Calculated properties

amorphous 1:4:1 indium-gallium-zinc oxide, Zn atom (bonded to 4 O and 1 H; to 5 O without the defect; 1.97 Å from the defect) at an O vacancy holding one H (charge -1; as H on metal; the missing O was bonded to 1 In, 1 Ga and 2 Zn; nearest metals Zn at 1.9 Å, Zn at 2.0 Å, Ga at 2.2 Å, In at 2.2 Å and Ga at 3.4 Å)
functional: LAK on r2SCAN geometries
remark: such values missed their lab check; a learned potential made the glass; metals trap two of the electrons, and in HSE06 such forms are almost never as stable as charge +1; includes a lasting rearrangement of the glass
⁶⁷Zn C_Q: 17.1 MHz

a-InZnO (In:Zn = 5:1), Zn atom (bonded to 5 O; to 4 O without the defect; 2.53 Å from the defect) at interstitial H (charge -1; as a hydroxyl; nearest metals Zn at 2.5 Å, In at 2.6 Å, In at 2.6 Å, In at 2.7 Å and In at 3.1 Å)
functional: r²SCAN
remark: such values missed their lab check; a learned potential made the glass; it may ionize in a larger cell; metals trap two of the electrons, and in HSE06 such forms are almost never as stable as charge +1; includes a lasting rearrangement of the glass
⁶⁷Zn C_Q: 8.1 MHz
asymmetry parameter of the nuclear quadrupole interaction: 0.81

a-InZnO (In:Zn = 1:5), Zn atom (bonded to 4 O at 1.94 to 2.11 Å), undefected host, quenched structure no. 5
functional: LAK on r2SCAN geometries
remark: such values missed their lab check; a learned potential made the glass
⁶⁷Zn C_Q: -19.3 MHz

a-GaZnO (Ga:Zn = 5:1), Zn atom (bonded to 4 O; 2.75 Å from the defect) at interstitial H (charge -1; as a hydroxyl; nearest metals Ga at 2.4 Å, Ga at 2.5 Å, Zn at 2.8 Å, Ga at 2.9 Å and Ga at 3.0 Å)
functional: HSE06 on r2SCAN geometries
remark: such values missed their lab check; a learned potential made the glass; metals trap two of the electrons; includes a lasting rearrangement of the glass; the sign means little, as η is near 1
⁶⁷Zn C_Q: -14.7 MHz

amorphous In-Ga-Zn oxide (In:Ga:Zn = 2:1:3), Zn atom (with a share of the trapped electrons; neighbours O at 2.01, 2.04 and 2.14 Å; nearest metal In at 2.67 Å; 4.14 Å from the defect) at an O vacancy holding one H (charge -1; as H on metal; the missing O was bonded to 3 In; nearest metals In at 2.1 Å, In at 2.6 Å, In at 2.6 Å, Ga at 2.6 Å and Ga at 3.1 Å)
functional: LAK on r2SCAN geometries
remark: such values missed their lab check; a learned potential made the glass; the structure isn't a minimum in HSE06; it may ionize in a larger cell; metals trap two of the electrons, and in HSE06 such forms are almost never as stable as charge +1; the sign means little, as η is near 1
⁶⁷Zn C_Q: 13.0 MHz
asymmetry parameter of the nuclear quadrupole interaction: 0.97

amorphous 5:1:6 indium-gallium-zinc oxide, Zn atom (bonded to 5 O; to 4 O without the defect; 2.44 Å from the defect) at interstitial H (charge -1; as a hydroxyl; nearest metals Zn at 2.3 Å, Zn at 2.4 Å, Zn at 2.5 Å, In at 2.5 Å and Zn at 2.8 Å)
functional: r²SCAN
remark: such values missed their lab check; a learned potential made the glass; it may ionize in a larger cell; metals trap two of the electrons, and in HSE06 such forms are almost never as stable as charge +1
⁶⁷Zn C_Q: -13.8 MHz
asymmetry parameter of the nuclear quadrupole interaction: 0.52

amorphous 1:1:4 indium-gallium-zinc oxide, Zn atom (bonded to 4 O at 1.94 to 2.08 Å), undefected host, quenched structure no. 5
functional: LAK on r2SCAN geometries
remark: such values missed their lab check; a learned potential made the glass
⁶⁷Zn C_Q: 36.7 MHz

a-InZnO (In:Zn = 1:3), Zn atom (bonded to 4 O; 3.43 Å from the defect) at an O vacancy with one H 3.4 Å away (charge -1; as H on metal; the missing O was bonded to 3 In and 1 Zn; the metals nearest to the vacant site are In at 1.7 Å, Zn at 2.0 Å, Zn at 2.2 Å, Zn at 2.7 Å and Zn at 3.0 Å)
functional: LAK on r2SCAN geometries
remark: such values missed their lab check; a learned potential made the glass; it may ionize in a larger cell; metals trap two of the electrons, and in HSE06 such forms are almost never as stable as charge +1
⁶⁷Zn C_Q: -8.7 MHz

a-GaZnO (Ga:Zn = 1:5), Zn atom (bonded to 4 O; 3.31 Å from the defect) at an O vacancy with one H 2.1 Å away (charge -1; as H on metal; the missing O was bonded to 1 Ga and 2 Zn; the metals nearest to the vacant site are Ga at 1.4 Å, Zn at 1.7 Å, Zn at 1.7 Å, Zn at 2.9 Å and Ga at 3.2 Å)
functional: LAK on r2SCAN geometries
remark: such values missed their lab check; a learned potential made the glass; metals trap two of the electrons, and in HSE06 such forms are almost never as stable as charge +1
⁶⁷Zn C_Q: 8.8 MHz

amorphous In-Zn oxide (In:Zn = 2:1), Zn atom (bonded to 4 O; 3.75 Å from the defect) at two interstitial H from a split H2 (charge 0; as one H on metal and a hydroxyl; the metals nearest to either H are Zn at 1.7 Å, In at 2.1 Å, In at 2.6 Å, In at 2.8 Å and In at 2.9 Å)
functional: HSE06 on r2SCAN geometries
remark: such values missed their lab check; a learned potential made the glass
⁶⁷Zn C_Q: 21.3 MHz

low-density amorphous InGaZnO₄ (5.24 g/cm³), Zn atom (bonded to 4 O; 2.46 Å from the defect) at an O vacancy with one H 4.2 Å away (charge -1; as H on metal; the missing O was bonded to 2 In and 1 Zn; the metals nearest to the vacant site are In at 1.6 Å, In at 1.8 Å, Zn at 2.2 Å, Zn at 2.6 Å and In at 3.4 Å)
functional: HSE06 on r2SCAN geometries
remark: such values missed their lab check; a learned potential made the glass; metals trap two of the electrons, and in HSE06 such forms are almost never as stable as charge +1
⁶⁷Zn C_Q: 20.7 MHz

a-GaZnO (Ga:Zn = 1:1), Zn atom (bonded to 5 O; to 4 O without the defect; 3.59 Å from the defect) at interstitial H (charge -1; as a hydroxyl; nearest metals Zn at 2.4 Å, Ga at 2.5 Å, Ga at 2.6 Å, Zn at 2.7 Å and Ga at 3.0 Å)
functional: HSE06 on r2SCAN geometries
remark: such values missed their lab check; a learned potential made the glass; metals trap two of the electrons; includes a lasting rearrangement of the glass
⁶⁷Zn C_Q: 29.1 MHz

amorphous 1:3:6 indium-gallium-zinc oxide, Zn atom (bonded to 4 O and 1 H; to 4 O without the defect; 2.11 Å from the defect) at interstitial H (charge -1; as H on metal; nearest metals Zn at 1.7 Å, Ga at 1.9 Å, Zn at 2.1 Å, Ga at 2.4 Å and Zn at 2.9 Å)
functional: HSE06 on r2SCAN geometries
remark: such values missed their lab check; a learned potential made the glass; usually not the lowest form at this charge
⁶⁷Zn C_Q: -16.1 MHz

amorphous 2:1:2 indium-gallium-zinc oxide, Zn atom (bonded to 4 O at 1.94 to 2.03 Å), undefected host, quenched structure no. 5
functional: r2SCAN with semicore states
remark: such values missed their lab check; a learned potential made the glass
⁶⁷Zn C_Q: 27.9 MHz

amorphous 3:2:1 indium-gallium-zinc oxide, Zn atom (bonded to 5 O; 3.73 Å from the defect) at interstitial H (charge -1; as H on metal; nearest metals Ga at 1.6 Å, Zn at 1.8 Å, Ga at 2.9 Å, Ga at 3.2 Å and In at 3.4 Å)
functional: HSE06 on r2SCAN geometries
remark: such values missed their lab check; a learned potential made the glass; usually not the lowest form at this charge
⁶⁷Zn C_Q: 22.4 MHz

amorphous 1:3:2 indium-gallium-zinc oxide, Zn atom (with a share of the trapped electrons; neighbours O at 1.94 and 1.98 Å; nearest metal Ga at 2.43 Å; 1.22 Å from the defect) at an O vacancy with one H 3.9 Å away (charge -1; as H on metal; the missing O was bonded to 2 Ga and 1 Zn; the metals nearest to the vacant site are Zn at 1.2 Å, Ga at 1.8 Å, Ga at 2.2 Å, Zn at 3.1 Å and Zn at 3.6 Å)
functional: LAK on r2SCAN geometries
remark: such values missed their lab check; a learned potential made the glass; metals trap two of the electrons, and in HSE06 such forms are almost never as stable as charge +1; includes a lasting rearrangement of the glass
⁶⁷Zn C_Q: 45.7 MHz
asymmetry parameter of the nuclear quadrupole interaction: 0.25